Calculated properties

clean β-Si<sub>3</sub>N<sub>4</sub>(10-10) slab, C atom (in CH3; bonded to 3 H, and to Si of the surface; one of 2 alike) of reacted GaMe3 (split into CH3Ga (on N) and 2 × CH3 (on Si)), surface concentration Γ = 0.76 nm⁻²
functional: r²SCAN ΔSCF on r²SCAN+rVV10 geometries
remark: its lab check passed, but had no case like this; other products may be lower
binding energy E<sub>b</sub> of the carbon 1s level with respect to the vacuum level of the surface without adsorbates (calibrated to one measured line): 290.22 eV

P42/nmc-phase HfO<sub>2</sub> whose cation sites are 12.5% Sc and whose O sites are 3.12% vacant, the vacancies compensating the dopant, epitaxially strained to the (001) plane of the polar phase at 0% biaxial strain, in its own lowest-energy orientation, single Hf<sub>28</sub>Sc<sub>4</sub>O<sub>62</sub> SQS
functional: HSE06 on r²SCAN+rVV10 geometries
remark: not checked against measurements; the tetragonal cell is distorted, and is tetragonal only on average
top of the occupied states relative to that of the polar orthorhombic Pca2_1 film, anion-aligned: -0.07 eV
anion-aligned conduction band edge, with the polar Pca21 film's conduction band edge as zero: 0.42 eV

few-layer WSe<sub>2</sub> (N = 6) with AbA BcB CaC BcB CaC AbA stacking, sites labeled bottom to top, uppercase for anions and lowercase for cations
functional: rev-vdW-DF2 with spin-orbit coupling
remark: not checked against measurements
layer-projected weight of the valence band maximum (VBM) on layer 6 from the bottom: 99 %
CBM energy at 0.56 of the distance from Γ to K, referenced to the top-surface vacuum level: -4.219 eV
layer 1 contribution to the CBM (layers counted from the bottom): 14 %
layer 2 contribution to the CBM (layers counted from the bottom): 24 %
layer 3 contribution to the CBM (layers counted from the bottom): 22 %
layer 4 contribution to the CBM (layers counted from the bottom): 25 %

a-In–Ga–Zn–O with cation ratio In:Ga:Zn = 2:1:3, O atom (bonded to 1 In, 1 Ga and 1 Zn at 1.84 to 2.11 Å), defect-free quenched configuration #6
functional: r2SCAN
remark: such values missed their lab check; a learned potential made the glass
¹⁷O QCC (C_Q): -5.36 MHz
electric-field-gradient (EFG) asymmetry η: 0.75

4H-SiC, Ti<sub>Si</sub>–O<sub>i</sub>, 4H polytype, charge -1, spin 1/2, on the quasi-cubic site of Si, about Cs symmetry, nucleus: Si with 4 C at 1.84 to 1.91 Å, 2.97 Å from the atom with the most spin, mean of 2 alike
functional: PBEsol on HSE06 geometries
remark: this charge is never the stable one; sensitive to the k-mesh; rough, as it's sensitive to the k-mesh; the isotropic part lacks core polarization
isotropic part of the ²⁹Si hyperfine tensor: -8.95 MHz
anisotropic HF interaction constant b for ²⁹Si (defined by A∥ = a + 2b): -1.96 MHz

Os [P6<sub>3</sub>/mmc], In solute
functional: r2SCAN
remark: this method missed its lab check on differences between solutes
Q<sub>vac</sub> (equilibrium, from the most stable site): 5.82 eV

TiN/o-Hf<sub>0.5</sub>Zr<sub>0.5</sub>O<sub>2</sub>/TiN stack in short circuit ((001)-oriented Pca2_1 film, N-terminated (111) electrodes), 8 cation planes thick, ordered alloy, rock-salt TiN strained to fit the film, abrupt single-domain model, polarization counted from cubic fluorite, with 1/2 O added for each outermost cation at its top interface, polarized toward the top interface, at the interface that the polarization points toward
functional: r²SCAN+rVV10
remark: not checked against measurements; an electrode reconstructed
vertical distance between the outermost film cations and the electrode's surface plane: 3.68 Å
first-layer buckling of the electrode: 0.38 Å
area-normalized Bader charge of the adjacent half-electrode: 2.15 e/nm²
⟨q<sub>Bader</sub>⟩ of the film's outermost O atoms: -1.27 e
largest outward offset of the film's O from its terminal cation layer: 1.31 Å

cleavage of Si-C in SiF<sub>3</sub>-CH<sub>2</sub>SiH<sub>3</sub> by 2 HF (aq), cluster model of SiC or SiCO, with 3 extra water molecules treated explicitly, 1 mol L⁻¹ preassembled etchant, via an associative pathway
functional: PBE0-D3(BJ)/SMD//B3LYP-D4
remark: this method missed its lab check
ΔG‡ at 25 °C (maximum rise in G from the reactants or any prior minimum): 140.7 kJ/mol
log10 of the reaction rate per bond in 1/s from the Eyring equation at 25 °C with the preassociated etchant complex at 1 M: -11.9

a-SiO<sub>2</sub> with 2.1 OSiMe3/nm² and 2.1 OH/nm², C atom (in C4H8O; bonded to 2 H and 2 C; one of 2 alike) of reacted butanal (turned into C5H11O (with CH3 from the slab, on Si)), surface concentration Γ = 0.69 nm⁻²
functional: HSE06 ΔSCF on r²SCAN+rVV10 geometries
remark: not checked against measurements; one small patch, and a learned potential made the glass; the surface is metastable, as it has a lower form; other products may be lower
core-level C 1s binding-energy shift (relative to C bonded to 2 H and 2 C in gaseous butanal, a mean over 2 such atoms): -1.70 eV

BaTiO<sub>3</sub> (perovskite, 8 f.u. cell, 4 La in place of Ba, 4 Sc in place of Ti), single SQS, fully relaxed, space group Cc, pseudocubic a ≤ b ≤ c
functional: LDA
remark: not checked against measurements; the cell is polar, so this may be a frozen ferroelectric's response; includes local shifts around the defects
ionic polarization P<sub>ion</sub> (nominal charges): 14.7 μC/cm²

GaAl<sub>7</sub>N<sub>8</sub> [Cm], Li<sub>Al</sub> defect, alloy with ordered site occupancy, 2a crystallographic site with 4 adjacent nitrogen atoms, 1.90 Å away on average
functional: HSE06
nearest-neighbour Li–N distance, charge state +1: 1.87 Å
Li displacement from the ideal lattice site, charge state +1: 0.12 Å
nearest-neighbour Li–N distance, charge state 0: 1.89 Å
Li displacement from the ideal lattice site, charge state 0: 0.21 Å
nearest-neighbour Li–N distance, charge state -1: 1.96 Å
Li displacement from the ideal lattice site, charge state -1: 0.21 Å

zinc-blende GaAs [F-43m], Ga on As's site next to Te on As's site, charge 0, spin 1/2, about Cs symmetry, nucleus: Ga with 4 Ga at 2.38 to 2.56 Å, part of the defect and with the most spin
functional: DD-PBE0 on HSE06 geometries
Voronoi atomic spin population ρ: 0.220 electrons

TaCl<sub>5</sub>(ads) → TaCl<sub>4</sub>(ads) + Cl(ads) on TaSi<sub>2</sub>(10-12) (Si termination, H precoverage 13.8 nm⁻²), in-plane cell area 1.53 nm²
functional: rev-vdW-DF2
remark: this method missed its lab check on clean surfaces' barriers; the surface itself rearranges; it binds differently on the clean surface
change in transition-state energy from the clean surface, with both energies relative to the gas: 1.55 eV

bromine-passivated Si(100)-2×1 surface with a single Br on every dimer atom, Cl atom (in Cl2MoO2; bonded to Mo; one of 2 alike) of reacted MoO2Cl2 (turned into BrCl2MoO2 (with Br from the slab, on Si)), surface concentration Γ = 0.85 nm⁻²
functional: r²SCAN on r²SCAN+rVV10 geometries
remark: other products may be lower
ground-state QTAIM charge of Cl: -0.47 e
initial-state Cl 2p3/2 CLS range over like atoms (max − min): 0.12 eV

amorphous phase of InGaZnO<sub>4</sub>, reaction Zn-O + H2 → Zn-H + H-O of one molecule with one Zn-O bond, one typical scissile bond of 2.06 Å, first coordination shell of the attacked Zn: 5 O, of the leaving O: 2 Zn, 2 In at 84°, 115° and 138° from the bond
functional: r²SCAN on r²SCAN+rVV10 geometries
remark: barely checked against measurements; a learned potential made the glass; probably about 0.2 eV too low, to judge by coupled cluster on molecules; the search is unsure in glasses with a metal; reducing the cations instead may be far more favourable
saddle-point energy (isolated molecule + pristine glass taken as zero): 1.59 eV
ΔE‡ relative to the molecule's lowest minimum beside the bond: 0.96 eV

clean AlN(10-10), ordered monolayer of the thiol C6H6S (R-SH → RS* + H*, R = phenyl, H* on a surface anion), grafting density 4.32 molecules/nm², 2 per simulation cell
functional: rev-vdW-DF2
mean number of surface anchoring bonds: 1.5 per molecule
bond length ⟨r(S_mol–Al_surf)⟩: 2.39 Å

monoclinic (P21/c) HfO2 with Ca on 3.12% of the cation sites and W on 3.12% of the cation sites, stress-free, one quasi-random Hf30CaWO64 cell
functional: LDA
mean static dielectric constant at fixed strain: 18.0
lowest principal clamped static permittivity ε^S: 14.6
intermediate principal static dielectric constant at constant strain: 18.7
highest principal component of the static clamped-strain permittivity: 20.6

the third intermediate in the aqueous cleavage of the Si-O bond of SiF3-OAl(OH)3⁻ (a cluster model of a silicate of Al) by water (helped by H3PO4), 3 further explicit waters, etchant at 1 mol/L, associative path; at this point: adduct
functional: B3LYP-D4/C-PCM
Si–O distance to the leaving group: 1.778 Å

hexagonal La2O3 [P-3m1], Y on La's site next to Zr on La's site, charge 0, spin 1/2, about Cs symmetry, nucleus: La with 7 O at 2.38 to 2.68 Å, 4.0 Å from the atom with the most spin, mean of 2 alike
functional: PBEsol on HSE06 geometries
remark: this charge is never the stable one; the isotropic part lacks core polarization
A<sub>iso</sub>(¹³⁹La): 16.2 MHz
¹³⁹La dipolar hyperfine term A<sub>dip</sub> (A∥ = A<sub>iso</sub> + 2A_dip): 0.40 MHz

the gas-phase ligand exchange TaH3(CH3O)2 + SiH4 → TaH4(CH3O) + SiH3OCH3
functional: transition-state theory with Eckart tunneling on ωB97M-V//ωB97X-D3(BJ)
remark: not checked against measurements; in ωB97M-V at 300 °C it's limited by the products' separation, so only an upper bound
base-10 logarithm of the high-pressure-limit probability of reaction per collision at 100 °C: -16.0
base-10 logarithm of the high-pressure-limit probability of reaction per collision at 200 °C: -12.3
base-10 logarithm of the high-pressure-limit probability of reaction per collision at 300 °C: -10.0
base-10 logarithm of the high-pressure-limit probability of reaction per collision at 400 °C: -8.9

HfN [Fm-3m], tensile loading in the [110] direction, uniaxial stress state
functional: PBEsol
true tensile stress at 1% strain: 3.72 GPa
true tensile stress at 2.5% strain: 8.92 GPa
true tensile stress at 5% strain: 16.8 GPa
true tensile stress at 7.5% strain: 24.1 GPa
true tensile stress at 10% strain: 30.3 GPa
true tensile stress at 12.5% strain: 35.7 GPa

bare C54-TiSi2(001), surface Ti atom (bonded to 7 Si, and to 5 C of the adsorbate; 0.5 Å above the adsorbate-free surface's top heavy atom) beside reacted HfCp(NMe2)3 (split into C6H18HfN3 (on Si and Ti) and C5H5 (on Ti)), coverage 0.64 per nm²
functional: PBEsol ΔSCF on r²SCAN+rVV10 geometries
remark: its lab check passed, but had no case like this; the thin slab distorts; the surface is metastable, as it has a lower form; other products may be lower
Ti 2p3/2 binding energy shift relative to the substrate peak: 0.80 eV

P impurity at the Σ7 (321)[-111] symmetric tilt grain boundary of face-centered cubic Cu, Γ = 1/0.96 atoms/nm²
functional: PBEsol
remark: the same calculation in r2SCAN missed its lab check
min E<sub>seg</sub> vs. substitutional solute in bulk Cu (E<sub>seg</sub> < 0: segregation favored): -0.85 eV

Ti-O bond breaking by H<sub>3</sub>PO<sub>4</sub>(aq) in TiO<sub>2</sub> modeled as a Ti(OH)<sub>3</sub>-OTi(OH)<sub>3</sub> cluster, no further explicit solvent waters, etchant at 1 M, metal binds the new group first
functional: ωB97M-V/SMD//B3LYP-D4
remark: this method missed its lab check; includes the metal's uptake of water; the metal may hold too few waters; forms with a further bridge, which can be much lower, were left out
Gibbs free energy of the product complex relative to the separated reactants at 25 °C: -3.7 kJ/mol

a-In–Ga–Zn–O with cation ratio In:Ga:Zn = 1:3:6, O atom (bonded to 1 In, 1 Ga and 1 Zn; 3.88 Å from the defect) at interstitial H (charge +1; as a hydroxyl; nearest metals Zn at 2.5 Å, Ga at 2.7 Å, In at 2.8 Å, Zn at 3.0 Å and Zn at 3.1 Å)
functional: HSE06 on r²SCAN geometries
remark: such values missed their lab check; a learned potential made the glass
¹⁷O QCC (C_Q): 5.81 MHz

a-In–Ga–Zn–O with cation ratio In:Ga:Zn = 1:3:2, O atom (neighbours Ga at 1.86 Å (which has 3 O), In at 2.08 Å (4 O), In at 2.15 Å (5 O); 2.6 Å from the defect) at an O vacancy holding one H (charge 0; as H on metal; the missing O was bonded to 1 In and 2 Ga; nearest metals Ga at 1.7 Å, In at 2.2 Å, Ga at 2.8 Å, Ga at 2.8 Å and Ga at 3.3 Å)
functional: HSE06 on r²SCAN geometries
remark: a learned potential made the glass; this form is never the stable one in HSE06
atomic s spin population ρ<sub>s</sub> in the PAW sphere: 0.006 electrons
p-projected spin density integrated over the atomic PAW sphere: 0.062 electrons

alpha-quartz GeO<sub>2</sub>, Al<sub>Ge</sub> defect, charge +1, spin 1, about C2 symmetry, nucleus: O with 1 Al at 1.84 Å and 1 Ge at 1.86 Å, with the most spin, mean of 2 alike
functional: PBEsol on HSE06 geometries
isotropic ¹⁷O HFCC: -10.1 MHz
¹⁷O dipolar hyperfine coupling T (A∥ = a<sub>iso</sub> + 2T): -42.1 MHz
oxygen-17 quadrupole coupling constant (QCC): -7.04 MHz
Voronoi atomic spin population ρ: 0.582 electrons

nitrided SiO<sub>2</sub> on the (0001) and (000-1) faces of 4H-SiC, N atom (bonded to 1 H at 1.02 Å and 3 Si at 1.87 to 1.94 Å; bonded to the added H; 1.0 Å into the 4H-SiC from the interface at the C face (000-1) of 4H-SiC) at interstitial H (charge +1; at the interface at the C face (000-1) of 4H-SiC) in a stack
functional: HSE06
remark: one small model of the interface
ground-state IAO charge of N: -0.84 e

reaction H2* → 2 H* on Si-terminated PtSi(011) (axes b < a < c) precovered with 5.1 CH3 per nm², in-plane cell area 1.58 nm²
functional: r²SCAN+rVV10//rev-vdW-DF2
remark: the same calculation in rev-vdW-DF2 missed its lab check on clean surfaces' barriers
activation energy from the adsorbed reactant: 0.71 eV
E<sub>a</sub>,rev (from separately adsorbed products): 0.70 eV
transition-state energy referenced to the vapour-phase reactant: 0.68 eV
change in transition-state energy from the clean surface, with both energies relative to the gas: 0.41 eV

NbAl<sub>3</sub> [I4/mmm], vacancy-mediated rhenium diffusion, begun from Re on an Al site and an Al vacancy, lowest pair configuration with Re relocated to an Nb site
functional: optB86b-vdW on r²SCAN geometries
remark: not checked against measurements; an upper bound; activation energies built on it missed their lab check
E<sub>m</sub> in the (001) plane: 1.44 eV
upper-bound activation energy for migration in three dimensions: 1.84 eV
E<sub>saddle</sub>,max (solute hops) − E<sub>min</sub> (solute–vacancy pair): 1.35 eV

gas-phase dissociative electron attachment e⁻ + WCl5(thf) → WCl4(thf)⁻ + Cl, thf: tetrahydrofuran
functional: ωB97M-V//ωB97X-D3(BJ)
remark: not checked against measurements; far from the other functionals
thermodynamic threshold energy at 0 K: 0.64 eV

monoclinic HfO<sub>2</sub> [P2<sub>1</sub>/c], V<sub>Hf</sub>–V<sub>O</sub>, O site in a shell of 3 Hf, mean radius 2.08 Å, charge states +1 and 0 with net moments of 1 μB and 0 μB respectively
functional: r2SCAN
remark: from an extrapolated curve; such values missed their lab check
relaxation energy in charge state +1, from the equilibrium geometry of charge state 0: 1.23 eV
Huang–Rhys factor on the q = +1 potential energy surface, starting from the q = 0 structure: 52